DFT results

crystal & space group & case & functional & remark & result \\
\hline
MoSi$_2$ & - & surface step with line direction [1$\bar{1}$1] on the (110) plane, C11b structure, unreconstructed, one layer high & r2SCAN+rVV10 on rescaled PBEsol geometries & this method missed its lab check & E$_{step}$ per unit length (extrapolated to L → ∞ from terrace widths L = 5.9–13.7 Å) 110.3 meV/Å \\
TiN & Fm$\bar{3}$m, No. 225 & close-packed ledge of type B (triangular microfacet) on the (111) surface, N-terminated,, unreconstructed, one layer high & DFT-PBEsol & the same calculation in r2SCAN+rVV10 missed its lab check; may include a rearrangement that the flat terrace's cell can't make; the unreconstructed terrace may be unstable against steps & E$_{step}$ per unit length (extrapolated to L → ∞ from terrace widths L = 6.0–13.8 Å) -258.1 meV/Å \\